Calculated properties

1. wurtzite gallium mononitride [P6₃mc, #186], V(Ga)–S(N) center, charge 0, spin 1, about C1 symmetry, nucleus: Ga with 4 N at 1.93 to 1.97 Å, 1.93 Å from the atom with the most spin: HSE06 hybrid DFT (remark: the isotropic part lacks core polarization) Fermi contact term for ⁶⁹Ga -47.7 MHz, anisotropic part (A∥ − a_iso)/2 of the ⁶⁹Ga hyperfine interaction 0.43 MHz
2. cubic gallium monoarsenide, Si(Ga)–O(As) center, charge +1, spin 1/2, about C1 symmetry, nucleus: Ga with 4 As at 2.45 to 2.47 Å, 4.09 Å from the atom with the most spin: HSE06 hybrid DFT (remark: this charge is never the stable one; the isotropic part lacks core polarization) Fermi contact term for ⁶⁹Ga 106 MHz, anisotropic part (A∥ − a_iso)/2 of the ⁶⁹Ga hyperfine interaction 4.74 MHz